{"formula": "CuAl", "sg": "Pm-3m", "xc": "RPBE", "remark": "doubtful: the cell is unstable against strain in DFT", "c11 [GPa]": 81.21, "c12 [GPa]": 114.4, "c44 [GPa]": 43.75}
{"formula": "Zr₂Ge₂PI", "sg": "P4mm, no. 99", "xc": "r²SCAN", "remark": "doubtful: it includes the strain energy of another functional's geometry", "enthalpy of formation [eV per atom]": -0.76}